Calculated properties

Task: estimate the r2SCAN result for Ta$_5$Rh (C2/m).
Answer: density of states within about 0.2 eV of the Fermi level 0.551 states/eV per atom

Task: estimate the r2SCAN result for indium metal (Im-3m).
Answer: density of states within about 0.2 eV of the Fermi level 0.439 states/eV per atom, elastic constant C11 37.87 GPa, elastic constant C12 43.41 GPa and elastic constant C44 7.87 GPa

Task: estimate the HSE06 result for Au$_5$Zn$_4$Al (P4/mmm) (cell parameters taken from Pd$_5$Zn$_4$Al).
Answer: density of states within about 0.2 eV of the Fermi level 0.189 states/eV per atom

Task: estimate the HISS result for HfPtIn5 (P4/mmm).
Answer: density of states within about 0.2 eV of the Fermi level 0.311 states/eV per atom

Task: estimate the PBEsol result for Rh2Cu4Al (C2/m).
Answer: density of states within about 0.2 eV of the Fermi level 0.407 states/eV per atom

Q: What does r2SCAN give for TiNb$_4$C$_4$ (I4/m) (+2% strain along the [110] axis, no transverse cell relaxation)?
A: The density of states within about 0.2 eV of the Fermi level is 0.458 states/eV per atom, the energy relative to the unstrained cell is 6.376 meV/atom and the uniaxial stress, positive in tension is 8.091 GPa.

Q: What does rSCAN give for Rb$_2$NbBr$_6$ (Fm-3m)?
A: The density of states within about 0.2 eV of the Fermi level is 1.108 states/eV per atom.

Q: What does HSE06 give for carbon bisulfide (P6$_3$/mmc)?
A: The density of states within about 0.2 eV of the Fermi level is 0.396 states/eV per atom.

Q: What does PBEsol give for Hf$_5$Si$_2$N$_3$ (R-3m)?
A: The density of states within about 0.2 eV of the Fermi level is 0.302 states/eV per atom.

Task: estimate the r2SCAN result for Rh$_4$CuAl$_5$ (P4/mmm) (under biaxial strain of +2.4% in the (001) plane, other dimensions fixed) (remark: doubtful).
Answer: density of states within about 0.2 eV of the Fermi level 0.289 states/eV per atom

Task: estimate the HSE06 result for titanium monosilicide (P2$_1$3) (cell parameters taken from MnSi).
Answer: density of states within about 0.2 eV of the Fermi level 0.534 states/eV per atom

Q: What does LDA give for AuCuFe$_2$O$_4$ (P-6m2) ((0001)-plane biaxial strain: +1.2%)?
A: The density of states within about 0.2 eV of the Fermi level is 1.197 states/eV per atom, the spin polarisation near the Fermi level is -24.17 % and the largest spin moment on one atom is 3.303 μB.

Q: What does r²SCAN+SOC give for UCoGa$_5$ (P4/mmm) (+3% strain applied along the [001] axis)?
A: The density of states within about 0.2 eV of the Fermi level is 0.713 states/eV per atom, the energy relative to the unstrained cell is 8.095 meV/atom and the uniaxial stress, positive in tension is 5.008 GPa.

Task: estimate the PBEsol+SOC result for RuFe2AlC (P4/mmm).
Answer: density of states within about 0.2 eV of the Fermi level 0.906 states/eV per atom, largest spin moment on one atom 1.468 μB and largest orbital moment on one atom, in size 0.027 μB

Task: estimate the r²SCAN+rVV10 result for HfPd$_2$Se$_6$ (C2/m) ((010)-plane biaxial strain: -1%).
Answer: density of states within about 0.2 eV of the Fermi level 0.098 states/eV per atom, energy relative to the unstrained cell 1.102 meV/atom and mean in-plane stress, positive in tension -0.733 GPa

Q: What does HISS give for BaNbSb2 (R-3m)?
A: The density of states within about 0.2 eV of the Fermi level is 0.574 states/eV per atom and the mean Fermi velocity is 3.974 10⁵ m/s.

Task: estimate the LDA result for V2AlB2 (Cmmm).
Answer: density of states within about 0.2 eV of the Fermi level 1.029 states/eV per atom, spin polarisation near the Fermi level 0.40 % and largest spin moment on one atom 0.226 μB

Q: What does r2SCAN give for PbRhO$_3$ (P6$_3$/mmc)?
A: The density of states within about 0.2 eV of the Fermi level is 0.552 states/eV per atom.

Task: estimate the r2SCAN result for Y$_5$C (R-3m).
Answer: density of states within about 0.2 eV of the Fermi level 1.127 states/eV per atom

Q: What does vdW-DF-cx give for γ''-NbNi$_3$ (I4/mmm) ((001)-plane biaxial strain: +0.75%)?
A: The density of states within about 0.2 eV of the Fermi level is 0.436 states/eV per atom and the mean Fermi velocity is 3.920 10⁵ m/s.

Task: estimate the r2SCAN result for ordered GaTe$_{0.5}$S$_{0.5}$ (P4/mmm).
Answer: density of states within about 0.2 eV of the Fermi level 0.326 states/eV per atom

Task: estimate the LAK result for Pb$_2$PdO$_3$ (Immm).
Answer: density of states within about 0.2 eV of the Fermi level 0.071 states/eV per atom

Task: estimate the PBEsol+SOC result for Mo2FeGaN (P4/mmm) (on the lattice of Cr2FeGaN) (remark: doubtful: a control may not isolate what it is meant to, or may not be quite as described).
Answer: density of states within about 0.2 eV of the Fermi level 0.524 states/eV per atom, largest spin moment on one atom 1.401 μB and largest orbital moment on one atom, in size 0.077 μB

Task: estimate the vdW-DF2 result for Mg2RuPdZn (Imm2).
Answer: density of states within about 0.2 eV of the Fermi level 0.304 states/eV per atom